Calculated properties

When the electron-induced breakup of a free Nb(NH2) molecule into atomic niobium, the NH2⁺ cation and 2 outgoing electrons is calculated with CCSD(T)//ωB97X-D3(BJ) (remark: not checked against measurements), the thermochemical threshold energy at 0 K is 15.04 eV.